First-principles data

Formula; Case; Theory; Remark; Result
amorphous mixed oxide of indium, gallium and zinc in the atomic proportions 2:3:1; "Zn atom (bonded to 4 O; 3.45 Å from the defect) at an O vacancy (charge 0; the missing O was bonded to 2 Ga and 1 Zn; nearest metals Ga at 1.6 Å, Ga at 1.7 Å, Zn at 2.7 Å, Ga at 3.4 Å and Zn at 3.5 Å)"; r2SCAN meta-GGA; "such values missed their lab check; a learned potential made the glass; the sign means little, as η is near 1"; "C_Q(⁶⁷Zn) 12.7 MHz; asymmetry ηQ of the quadrupole coupling tensor 0.97"
amorphous mixed oxide of indium, gallium and zinc in the atomic proportions 5:1:6; Zn atom (bonded to 4 O at 1.92 to 1.99 Å), pristine structure from quench run 5; HSE06 on r2SCAN geometries; "such values missed their lab check; a learned potential made the glass"; C_Q(⁶⁷Zn) 20.8 MHz
non-crystalline In-Zn oxide of metal composition In:Zn = 1:2; "Zn atom (bonded to 4 O; 3.75 Å from the defect) at an O vacancy holding one H (charge +1; as H on metal; the missing O was bonded to 2 In and 1 Zn; nearest metals Zn at 1.8 Å, In at 2.0 Å, In at 2.3 Å, In at 3.2 Å and Zn at 3.5 Å)"; r2SCAN meta-GGA; "such values missed their lab check; a learned potential made the glass"; "C_Q(⁶⁷Zn) 19.0 MHz; asymmetry ηQ of the quadrupole coupling tensor 0.19"
a-InGaZnO4 (low density, 5.53 g/cc); "Zn atom (neighbours O at 1.87, 1.94, 2.09 and 2.10 Å; nearest metal Zn at 2.85 Å; 2.52 Å from the defect) at interstitial H (charge +1; as a hydroxyl; nearest metals Ga at 2.3 Å, Zn at 2.4 Å, Zn at 2.5 Å, Zn at 2.5 Å and Ga at 2.9 Å)"; LAK on r2SCAN geometries; "such values missed their lab check; a learned potential made the glass"; "C_Q(⁶⁷Zn) -35.8 MHz; asymmetry ηQ of the quadrupole coupling tensor 0.41"
non-crystalline In-Zn oxide of metal composition In:Zn = 1:1; "Zn atom (bonded to 4 O; 3.94 Å from the defect) at an O vacancy (charge +2; the missing O was bonded to 1 In and 3 Zn; nearest metals In at 1.9 Å, Zn at 2.2 Å, Zn at 2.6 Å, Zn at 3.0 Å and Zn at 3.3 Å)"; HSE06 on r2SCAN geometries; "such values missed their lab check; a learned potential made the glass; includes a lasting rearrangement of the glass; the sign means little, as η is near 1"; C_Q(⁶⁷Zn) -18.0 MHz
non-crystalline Ga-Zn oxide of metal composition Ga:Zn = 1:1; "Zn atom (bonded to 4 O; 3.74 Å from the defect) at an O vacancy holding two H (charge +2; as one H on metal and a hydroxyl; the missing O was bonded to 2 Ga and 1 Zn; nearest metals Zn at 1.7 Å, Ga at 1.8 Å, Ga at 3.0 Å, Ga at 3.1 Å and Ga at 3.6 Å)"; HSE06 on r2SCAN geometries; "such values missed their lab check; a learned potential made the glass; includes a lasting rearrangement of the glass"; C_Q(⁶⁷Zn) 29.1 MHz
amorphous In-Zn oxide (In:Zn = 1:3); "Zn atom (bonded to 4 O; 3.96 Å from the defect) at an O vacancy (charge 0; the missing O was bonded to 3 In and 1 Zn; nearest metals In at 1.8 Å, In at 2.0 Å, Zn at 2.5 Å, In at 2.7 Å and In at 3.5 Å)"; HSE06 on r2SCAN geometries; "such values missed their lab check; a learned potential made the glass; it may ionize in a larger cell; the sign means little, as η is near 1"; C_Q(⁶⁷Zn) 23.4 MHz
amorphous mixed oxide of indium, gallium and zinc in the atomic proportions 2:1:1; "Zn atom (bonded to 4 O; to 5 O without the defect; 2.92 Å from the defect) at an O vacancy (charge +2; the missing O was bonded to 3 In and 1 Zn; nearest metals In at 2.2 Å, In at 2.4 Å, In at 2.4 Å, Zn at 2.9 Å and Ga at 3.5 Å)"; r2SCAN meta-GGA; "such values missed their lab check; a learned potential made the glass; includes a lasting rearrangement of the glass"; "C_Q(⁶⁷Zn) 12.5 MHz; asymmetry ηQ of the quadrupole coupling tensor 0.84"
amorphous mixed oxide of indium, gallium and zinc in the atomic proportions 1:1:4; "Zn atom (bonded to 4 O; 3.88 Å from the defect) at interstitial H (charge +1; as a hydroxyl; nearest metals Zn at 2.4 Å, Ga at 2.4 Å, Zn at 2.6 Å, In at 2.7 Å and Ga at 2.8 Å)"; HSE06 on r2SCAN geometries; "such values missed their lab check; a learned potential made the glass; includes a lasting rearrangement of the glass"; C_Q(⁶⁷Zn) -17.8 MHz
amorphous mixed oxide of indium, gallium and zinc in the atomic proportions 1:2:1; "Zn atom (with a share of the trapped electrons; neighbours O at 1.92, 2.07 and 2.34 Å; nearest metal In at 2.53 Å; 4.04 Å from the defect) at interstitial H (charge -1; as a hydroxyl; nearest metals Zn at 2.3 Å, Zn at 2.4 Å, Ga at 2.6 Å, Zn at 2.8 Å and Ga at 3.1 Å)"; HSE06 on r2SCAN geometries; "such values missed their lab check; a learned potential made the glass; metals trap two of the electrons, and in HSE06 such forms are almost never as stable as charge +1"; "C_Q(⁶⁷Zn) 30.6 MHz; asymmetry ηQ of the quadrupole coupling tensor 0.88"
non-crystalline Ga-Zn oxide of metal composition Ga:Zn = 1:2; "Zn atom (bonded to 4 O; to 5 O without the defect; 2.71 Å from the defect) at an O vacancy holding one H (charge -1; as H on metal; the missing O was bonded to 4 Zn; nearest metals Zn at 1.7 Å, Zn at 2.0 Å, Zn at 2.3 Å, Zn at 2.7 Å and Zn at 3.3 Å)"; HSE06 on r2SCAN geometries; "such values missed their lab check; a learned potential made the glass; it may ionize in a larger cell; metals trap two of the electrons, and in HSE06 such forms are almost never as stable as charge +1; includes a lasting rearrangement of the glass"; C_Q(⁶⁷Zn) 27.2 MHz
amorphous In-Ga-Zn oxide (In:Ga:Zn = 3:2:1); "Zn atom (bonded to 4 O; 3.47 Å from the defect) at interstitial H (charge +1; as a hydroxyl; nearest metals In at 2.4 Å, In at 2.6 Å, Ga at 3.0 Å, In at 3.1 Å and In at 3.3 Å)"; r2SCAN meta-GGA; "such values missed their lab check; a learned potential made the glass"; "C_Q(⁶⁷Zn) -22.4 MHz; asymmetry ηQ of the quadrupole coupling tensor 0.30"
non-crystalline In-Zn oxide of metal composition In:Zn = 1:5; Zn atom (bonded to 4 O at 1.91 to 2.10 Å), pristine structure from quench run 6; r2SCAN meta-GGA; "such values missed their lab check; a learned potential made the glass"; "C_Q(⁶⁷Zn) 23.9 MHz; asymmetry ηQ of the quadrupole coupling tensor 0.21"
amorphous mixed oxide of indium, gallium and zinc in the atomic proportions 1:1:2; "Zn atom (bonded to 5 O; 3.00 Å from the defect) at interstitial H (charge -1; as H on metal; nearest metals Zn at 1.7 Å, Zn at 1.8 Å, Zn at 2.8 Å, Zn at 3.0 Å and In at 3.0 Å)"; r2SCAN meta-GGA; "such values missed their lab check; a learned potential made the glass; usually not the lowest form at this charge"; "C_Q(⁶⁷Zn) 15.1 MHz; asymmetry ηQ of the quadrupole coupling tensor 0.88"
amorphous mixed oxide of indium, gallium and zinc in the atomic proportions 10:1:1; "Zn atom (bonded to 4 O; 3.25 Å from the defect) at interstitial H (charge +1; as a hydroxyl; nearest metals Ga at 2.4 Å, In at 2.6 Å, In at 2.8 Å, In at 2.9 Å and Zn at 3.2 Å)"; HSE06 on r2SCAN geometries; "such values missed their lab check; a learned potential made the glass; includes a lasting rearrangement of the glass"; C_Q(⁶⁷Zn) 17.8 MHz
amorphous mixed oxide of indium, gallium and zinc in the atomic proportions 1:3:6; Zn atom (bonded to 4 O at 1.86 to 2.21 Å), pristine structure from quench run 7; HSE06 on r2SCAN geometries; "such values missed their lab check; a learned potential made the glass"; C_Q(⁶⁷Zn) 34.1 MHz
amorphous Ga-Zn oxide (Ga:Zn = 2:1); Zn atom (bonded to 4 O at 1.90 to 2.12 Å), defect-free, quenched sample 3; HSE06 on r2SCAN geometries; "such values missed their lab check; a learned potential made the glass"; C_Q(⁶⁷Zn) 30.3 MHz
amorphous mixed oxide of indium, gallium and zinc in the atomic proportions 2:1:3; "Zn atom (bonded to 4 O; to 3 O without the defect; 3.64 Å from the defect) at interstitial H (charge -1; as H on metal; nearest metals Zn at 1.6 Å, In at 1.9 Å, In at 3.1 Å, In at 3.3 Å and Zn at 3.5 Å)"; r2SCAN meta-GGA; "such values missed their lab check; a learned potential made the glass; usually not the lowest form at this charge"; "C_Q(⁶⁷Zn) 30.6 MHz; asymmetry ηQ of the quadrupole coupling tensor 0.41"
amorphous Ga-Zn oxide (Ga:Zn = 5:1); "Zn atom (bonded to 4 O; to 5 O without the defect; 3.46 Å from the defect) at an O vacancy (charge 0; the missing O was bonded to 3 Ga; nearest metals Ga at 1.5 Å, Ga at 1.7 Å, Ga at 2.9 Å, Ga at 3.0 Å and Zn at 3.5 Å)"; r2SCAN meta-GGA; "such values missed their lab check; a learned potential made the glass"; "C_Q(⁶⁷Zn) 39.8 MHz; asymmetry ηQ of the quadrupole coupling tensor 0.45"
non-crystalline Ga-Zn oxide of metal composition Ga:Zn = 1:5; Zn atom (bonded to 4 O at 1.96 to 2.06 Å) (the 3rd highest in coupling of 3 such), pristine structure from quench run 4; HSE06 on r2SCAN geometries; "such values missed their lab check; a learned potential made the glass"; C_Q(⁶⁷Zn) 12.9 MHz
amorphous mixed oxide of indium, gallium and zinc in the atomic proportions 3:1:2; "Zn atom (bonded to 4 O; 3.24 Å from the defect) at interstitial H (charge +1; as a hydroxyl; nearest metals Zn at 2.4 Å, In at 2.5 Å, Zn at 2.7 Å, In at 2.8 Å and Ga at 2.8 Å)"; HSE06 on r2SCAN geometries; "such values missed their lab check; a learned potential made the glass"; C_Q(⁶⁷Zn) -26.0 MHz
amorphous mixed oxide of indium, gallium and zinc in the atomic proportions 2:1:2; Zn atom (bonded to 4 O at 1.94 to 2.08 Å), pristine structure from quench run 7; HSE06 on r2SCAN geometries; "such values missed their lab check; a learned potential made the glass"; C_Q(⁶⁷Zn) -26.2 MHz
amorphous mixed oxide of indium, gallium and zinc in the atomic proportions 1:4:1; Zn atom (bonded to 4 O at 1.91 to 2.08 Å), pristine structure from quench run 7; HSE06 on r2SCAN geometries; "such values missed their lab check; a learned potential made the glass"; C_Q(⁶⁷Zn) 49.5 MHz
amorphous In-Zn oxide (In:Zn = 2:1); "Zn atom (bonded to 4 O; 3.48 Å from the defect) at an O vacancy (charge +2; the missing O was bonded to 4 In; nearest metals In at 2.4 Å, In at 2.5 Å, In at 2.5 Å, In at 2.7 Å and Zn at 3.5 Å)"; LAK on r2SCAN geometries; "such values missed their lab check; a learned potential made the glass"; C_Q(⁶⁷Zn) 29.6 MHz
amorphous mixed oxide of indium, gallium and zinc in the atomic proportions 5:1:3; "Zn atom (bonded to 4 O; 3.64 Å from the defect) at an O vacancy holding two H (charge 0; as two H on metals; the missing O was bonded to 2 In, 1 Ga and 1 Zn; nearest metals Zn at 2.1 Å, Ga at 2.1 Å, In at 2.2 Å, In at 2.3 Å and In at 3.4 Å)"; HSE06 on r2SCAN geometries; "such values missed their lab check; a learned potential made the glass"; C_Q(⁶⁷Zn) -17.8 MHz
non-crystalline In-Zn oxide of metal composition In:Zn = 5:1; "Zn atom (bonded to 5 O; to 4 O without the defect; 3.35 Å from the defect) at an O vacancy holding two H (charge 0; as two H on metals; the missing O was bonded to 3 In; nearest metals In at 1.8 Å, In at 2.2 Å, In at 2.3 Å, In at 3.1 Å and In at 3.3 Å)"; r2SCAN meta-GGA; "such values missed their lab check; a learned potential made the glass; includes a lasting rearrangement of the glass"; "C_Q(⁶⁷Zn) 18.1 MHz; asymmetry ηQ of the quadrupole coupling tensor 0.70"